Computed values

Crystal & Method & Mo-I distance (reacting bond in the first reactant) [Å] & Mo-I Mayer bond order (reacting bond in the first reactant) & Hirshfeld charge on the Mo in the first reactant [e] & H-N distance (reacting bond in the second reactant) [Å] & H-N Mayer bond order (reacting bond in the second reactant) \\
\hline
gas-phase reaction of MoI4 with (CH3)2NNH2 to form Mo(CH3N(CH3)NH)I3 by proton transfer and HI elimination & ωB97X-D3(BJ) & 2.53 & 1.28 & 0.34 & 1.01 & 0.99 \\